Simulation summary

HSE gives Si on Al's site next to a vacancy of As in zinc-blende AlAs (F-43m) (in its lowest form at each charge) (remark: the pair may not be bound; not checked against measurements) a relaxation volume ΔV_rel of the +2 charge state, Fermi energy at the valence band edge of 0.0 Å^3, a defect relaxation volume in charge state +2 at E_F = E_CBM of -6.8 Å^3, a dE_f/dε_∥ ((001) biaxial strain, tension positive, charge state +2, E_F = E_VBM) of 0 meV/%, a minimum ∂E_form/∂ε over orientations, uniaxial tension along [110] with lateral relaxation, charge state +2, Fermi level at E_v of -2 meV/% and a strain coefficient of the formation energy (tension positive) for uniaxial loading along [110] with free lateral relaxation, most positive over orientations, charge +2, Fermi level at E_V of 2 meV/%.
r²SCAN gives Na on Ga's site in zinc-blende GaAs (F-43m) (in its lowest form at each charge) a relaxation volume ΔV_rel of the -1 charge state, Fermi energy at the valence band edge of 12.9 Å^3, a defect relaxation volume in charge state -1 at E_F = E_CBM of -4.8 Å^3, a dE_f/dε_∥ ((001) biaxial strain, tension positive, charge state -1, E_F = E_VBM) of -67 meV/%, a minimum ∂E_form/∂ε over orientations, uniaxial tension along [110] with lateral relaxation, charge state -1, Fermi level at E_v of -44 meV/% and a strain coefficient of the formation energy (tension positive) for uniaxial loading along [110] with free lateral relaxation, most positive over orientations, charge -1, Fermi level at E_V of -22 meV/%.
DD-r²SCAN gives a defect pair of a carbon antisite on the silicon site and a vanadium-on-silicon substitution in 4H-SiC (P63mc) (lowest formation energy configuration for each q) (remark: not checked against measurements) a relaxation volume of the defect with charge 0 of -6.3 Å^3, a strain derivative of the formation energy in charge state 0 under tensile biaxial strain in the (001) plane of 133 meV/%, a strain derivative of the defect formation energy for uniaxial stress along [100] (tensile strain positive), charge state 0, minimum over defect orientations of 21 meV/% and a rate of change of the formation energy with uniaxial-stress tensile strain along [100], q = 0, highest value over orientations of 71 meV/%.
HSE gives the carbon-carbon pair (CO–CSi) in quartz (SiO2) (P3221) (lowest formation energy configuration for each q) (remark: not checked against measurements) a relaxation volume ΔV_rel of the +1 charge state, Fermi energy at the valence band edge of -31.2 Å^3 and a defect relaxation volume in charge state +1 at E_F = E_CBM of -14.4 Å^3.
DD-r²SCAN predicts that the silicon-vacancy pair (SiHf–VHf) in hafnon (HfSiO4) (lowest formation energy configuration for each q) (remark: not checked against measurements) has a relaxation volume ΔV_rel of the -2 charge state, Fermi energy at the valence band edge of 7.5 Å^3, a defect relaxation volume in charge state -2 at E_F = E_CBM of -0.3 Å^3, a dE_f/dε_∥ ((001) biaxial strain, tension positive, charge state -2, E_F = E_VBM) of -14 meV/%, a minimum ∂E_form/∂ε over orientations, uniaxial tension along [100] with lateral relaxation, charge state -2, Fermi level at E_v of -55 meV/% and a strain coefficient of the formation energy (tension positive) for uniaxial loading along [100] with free lateral relaxation, most positive over orientations, charge -2, Fermi level at E_V of 42 meV/%.
GGA-PBEsol gives an interstitial zinc atom (Zn_i) in bromellite (BeO) (ground-state configuration along the migration path) (remark: not checked against measurements) a relaxation volume ΔV_rel of the +2 charge state, Fermi energy at the valence band edge of 16.0 Å^3 and a defect relaxation volume in charge state +2 at E_F = E_CBM of 31.4 Å^3.
r²SCAN gives migration of the chlorine interstitial in VN (P-6m2) (kick-out configuration with Cl in place of N at the energy minimum, taken at the highest saddle for 3D migration, with 3 N and 4 V around Cl) (remark: rough, from a coarse k-mesh) a relaxation volume ΔV_rel of 20.0 Å^3.
HSE gives Be on Ga's site next to Zn on Ga's site in β-Ga2O3 (C2/m) (in its lowest form at each charge) (remark: not checked against measurements) a relaxation volume ΔV_rel of the -1 charge state, Fermi energy at the valence band edge of -3.1 Å^3 and a defect relaxation volume in charge state -1 at E_F = E_CBM of -10.5 Å^3.
r²SCAN gives the aluminum-gallium pair (AlSn–GaSn) in rutile SnO2 (lowest formation energy configuration for each q) (remark: not checked against measurements) a relaxation volume ΔV_rel of the -1 charge state, Fermi energy at the valence band edge of -11.8 Å^3 and a defect relaxation volume in charge state -1 at E_F = E_CBM of -20.3 Å^3.
r²SCAN gives Si on In's site next to a vacancy of In in CuAu-I ordered InGaAs2 (P-4m2) (an ordered alloy, in its lowest form at each charge) (remark: the spin is unsure; not checked against measurements) a relaxation volume of the defect with charge 0 of -37.5 Å^3, a strain derivative of the formation energy in charge state 0 under tensile biaxial strain in the (001) plane of 176 meV/%, a formation energy change per unit tensile strain under uniaxial stress along [100] (tetragonal axes), lowest value over orientations, q = 0 of 54 meV/% and a formation energy change per unit tensile strain under uniaxial stress along [100] (tetragonal axes), highest value over orientations, q = 0 of 119 meV/%.
r²SCAN (VASP) gives Fe_In at the (111) intrinsic stacking fault in InAs (F-43m) (in the q = 0 charge state) a V_rel (far from the fault) of -15.4 Å^3.
r²SCAN predicts that Sb on Ga's site in zinc-blende GaP (F-43m) (in its lowest form at each charge) (remark: not checked against measurements) has a relaxation volume ΔV_rel of the +1 charge state, Fermi energy at the valence band edge of 16.2 Å^3, a defect relaxation volume in charge state +1 at E_F = E_CBM of 13.1 Å^3, a dE_f/dε_∥ ((001) biaxial strain, tension positive, charge state +1, E_F = E_VBM) of -102 meV/% and a slope of defect formation energy vs. tensile strain, uniaxial stress along [110], charge +1, Fermi level at the valence band edge of -50 meV/%.
r²SCAN gives Zr on Sc's site next to interstitial H in cubic Sc2O3 (Ia-3) (in its lowest form at each charge) (remark: the pair may not be bound; not checked against measurements) a relaxation volume ΔV_rel of the +2 charge state, Fermi energy at the valence band edge of 5.3 Å^3, a defect relaxation volume in charge state +2 at E_F = E_CBM of 7.9 Å^3, a min. slope of formation energy vs. (001) biaxial tensile strain across orientational variants of the defect, q = +2, E_F = VBM of -88 meV/%, a largest (most positive) strain derivative of the formation energy among defect orientations, (001) biaxial tension, charge state +2, Fermi level at the valence band maximum of -27 meV/%, a minimum ∂E_form/∂ε over orientations, uniaxial tension along [110] with lateral relaxation, charge state +2, Fermi level at E_v of -43 meV/% and a strain coefficient of the formation energy (tension positive) for uniaxial loading along [110] with free lateral relaxation, most positive over orientations, charge +2, Fermi level at E_V of 4 meV/%.
HSE predicts that an interstitial chromium atom (Cr_i) in fluorite CaF2 (ground-state configuration along the migration path) (remark: not checked against measurements) has a relaxation volume ΔV_rel of the +3 charge state, Fermi energy at the valence band edge of 36.7 Å^3 and a defect relaxation volume in charge state +3 at E_F = E_CBM of 73.3 Å^3.
r²SCAN gives the aluminum-silicon pair (AlSi–SiN) in β-Si3N4 (lowest formation energy configuration for each q) (remark: not checked against measurements) a relaxation volume ΔV_rel of the +2 charge state, Fermi energy at the valence band edge of 9.7 Å^3, a defect relaxation volume in charge state +2 at E_F = E_CBM of 14.4 Å^3, a dE_f/dε_∥ ((001) biaxial strain, tension positive, charge state +2, E_F = E_VBM) of -375 meV/%, a minimum ∂E_form/∂ε over orientations, uniaxial tension along [100] with lateral relaxation, charge state +2, Fermi level at E_v of -255 meV/% and a strain coefficient of the formation energy (tension positive) for uniaxial loading along [100] with free lateral relaxation, most positive over orientations, charge +2, Fermi level at E_V of 85 meV/%.
r²SCAN predicts that interstitial Ti in cubic BAs (F-43m) (in the lowest form on its migration path) (remark: not checked against measurements) has a relaxation volume ΔV_rel of the +1 charge state, Fermi energy at the valence band edge of 17.7 Å^3 and a defect relaxation volume in charge state +1 at E_F = E_CBM of 16.6 Å^3.